DFT results

Calculations on the reaction Zr-O + HBr → Zr-Br + H-O of one molecule with one Zr-O bond in Zr2Al2O7 (amorphous) (one selected 2.17 Å bond with a low TS and a low product, the attacked Zr bonded to 7 O, the leaving O bonded to 1 Al and 2 Zr at 99° and 138° to the bond) with r2SCAN+rVV10 (remark: this method missed its lab check on reaction energies; a learned potential made the glass; other bonds change too; the search is unsure in glasses with a metal; the molecule falls apart with no barrier; the attacked bond doesn't fully break) yield a reaction Gibbs energy at 25 °C and 1 bar partial pressure of each gas of 0.42 eV, a reaction Gibbs energy at 400 °C and 1 bar partial pressure of each gas of 1.02 eV and a reaction Gibbs energy at 900 °C and 1 bar partial pressure of each gas of 1.80 eV.
With r2SCAN+rVV10, we obtain for the reaction Si-O + CH3OH → Si-OCH3 + H-O of one molecule with one Si-O bond in BPSG with an atomic ratio B:P:Si = 3:2:14 (modeled as Si28B6P4O75) (scissile bond 1.66 Å, one site picked for a low-lying TS, Si reaction center bound to 4 O, departing O bound to 1 P and 1 Si at 123° from the scissile bond) (remark: this method missed its lab check on reaction energies; the glass is a bond-switching model; other bonds change too; includes a lasting rearrangement of the glass) a reaction Gibbs energy at 25 °C and 1 bar partial pressure of each gas of -0.07 eV, a reaction Gibbs energy at 400 °C and 1 bar partial pressure of each gas of 0.60 eV and a reaction Gibbs energy at 900 °C and 1 bar partial pressure of each gas of 1.44 eV.
With r2SCAN+rVV10, we obtain for the reaction Si-C + H2S → Si-SH + H-C of one molecule with one Si-C bond in non-crystalline SiOCN with 11 atom % H (represented by Si40O40N18C10H14) (one typical site, d(Si–C) = 1.86 Å, ∠Si–C–X = 109°, 110° and 112° to this bond, attacked Si coordination 2 O + 1 N + 1 C, leaving C coordination 2 H + 2 Si) (remark: this method missed its lab check on reaction energies; the glass is a bond-switching model) a reaction Gibbs energy at 25 °C and 1 bar partial pressure of each gas of 0.70 eV, a reaction Gibbs energy at 400 °C and 1 bar partial pressure of each gas of 1.32 eV and a reaction Gibbs energy at 900 °C and 1 bar partial pressure of each gas of 2.10 eV.
With r2SCAN+rVV10, we obtain for the reaction La-O + H2 → La-H + H-O of one molecule with one La-O bond in LaAlO3 (amorphous) (one reaction site selected for a low transition state, bond length 2.4 Å, 7 O on the attacked La, 1 Al and 2 La on the leaving O, angles to that bond at O of 102° and 125°) (remark: this method missed its lab check on reaction energies; a learned potential made the glass; other bonds change too; the search is unsure in glasses with a metal) a reaction Gibbs energy at 25 °C and 1 bar partial pressure of each gas of 0.53 eV, a reaction Gibbs energy at 400 °C and 1 bar partial pressure of each gas of 1.04 eV and a reaction Gibbs energy at 900 °C and 1 bar partial pressure of each gas of 1.72 eV.
Calculations on the reaction Na-O + H2 → Na-H + H-O of one molecule with one Na-O bond in amorphous Na2Si2O5 (at one 2.41 Å bond picked for a low transition state, with the attacked Na bonded to 4 O, and the leaving O to 1 Si and 4 Na at angles of 76°, 89°, 112° and 137° to the bond) with r2SCAN+rVV10 (remark: this method missed its lab check on reaction energies; a learned potential made the glass; other bonds change too; the search is unsure in glasses with a metal) yield a reaction Gibbs energy at 25 °C and 1 bar partial pressure of each gas of 1.79 eV, a reaction Gibbs energy at 400 °C and 1 bar partial pressure of each gas of 2.24 eV and a reaction Gibbs energy at 900 °C and 1 bar partial pressure of each gas of 2.84 eV.
Calculations on the reaction Si-O + H2 → Si-H + H-O of one molecule with one Si-O bond in La2Si2O7 (amorphous) (at one 1.59 Å bond chosen for a low-energy saddle point, where the Si under attack has 4 O neighbours and the leaving O has 1 Si and 2 La, its other bonds lying at 94° and 114° to this one) with r2SCAN+rVV10 (remark: this method missed its lab check on reaction energies; a learned potential made the glass; other bonds change too; the search is unsure in glasses with a metal; the attacked bond doesn't fully break) yield a reaction Gibbs energy at 25 °C and 1 bar partial pressure of each gas of 1.48 eV, a reaction Gibbs energy at 400 °C and 1 bar partial pressure of each gas of 1.99 eV and a reaction Gibbs energy at 900 °C and 1 bar partial pressure of each gas of 2.68 eV.